CH4 on hydroxylated α-cristobalite SiO2(101) with 4.9 Q3 silanols per nm², associative (non-dissociative) adsorption at 0.61 nm⁻² by r²SCAN+rVV10 => shortest adsorbate-surface C(ads)···H(surf) contact (non-bonded) 2.61 angstrom, largest C-H bond length change, adsorbed minus free molecule 0.002 angstrom